Simulation summary

Sc10SbAs7Se2 [Pm]
functional: r2SCAN+SOC
remark: doubtful: it includes the strain energy of another functional's geometry
excess enthalpy over a mechanical mixture of I4/m Sc5Sb4Se and I4/m Sc5As4Se: 13.89 meV per atom